[HSE06 on r2SCAN geometries] In-Ga-O in the amorphous phase (In:Ga at. ratio 1:1), Ga atom (bonded to 4 O; 1.75 Å from the defect) at an O vacancy (charge +2; the missing O was bonded to 1 In and 2 Ga; nearest metals Ga at 1.7 Å, Ga at 1.8 Å, In at 2.1 Å, Ga at 2.9 Å and Ga at 3.2 Å) (remark: such values missed their lab check; a learned potential made the glass; includes a lasting rearrangement of the glass): C_Q(⁷¹Ga) = 17.8 MHz
[r2SCAN+rVV10] Ge(100)-(2×1):H (one H per dimer atom) with 1.6 O per nm² adsorbed, 1.28 nm² cell (remark: a rebuilt layer, which a real surface needn't reach): average Bader charge, before surface modification, on surface Ge atoms that receive 1 added O = 0.31 e, mean Bader charge of surface Ge bonded to 1 added O, after modification = 0.96 e, starting mean length of the surviving Ge–Ge back bonds at surface Ge to which 1 added O will be bonded = 2.447 Å, mean d(Ge–Ge) of intact back bonds, post-modification, surface Ge with 1 added O = 2.446 Å
[r2SCAN] ordered Mg0.25Zn0.75Se (#215), C_Se, an ordered alloy (remark: the spin is unsure): C site-projected magnetic moment inside the PAW augmentation sphere, defect charge +1 = 0.33 μ_B, C site-projected magnetic moment inside the PAW augmentation sphere, defect charge 0 = 0.63 μ_B, C site-projected magnetic moment inside the PAW augmentation sphere, defect charge -1 = 0.35 μ_B
[PBEsol] TiN (Fm-3m), B step (close-packed, with a triangular microfacet) on the Ti-ended (111) surface, unreconstructed, one layer high, from the vicinal (221) surface with terraces 8.6 Å wide, second lowest-energy edge termination in PBEsol at midway chemical potentials, whose least coordinated atom is Ti with 2 neighbours, with 0.33 fewer N atoms per period than the crystal and its terraces would have, for the Ti atom with 2 neighbours within 2.53 Å: z − z_bulk (z along the outward normal of the vicinal surface) = -0.22 Å, average bond length change relative to bulk = -6.1 %, ε_d − E_F (occupied states only) = -2.00 eV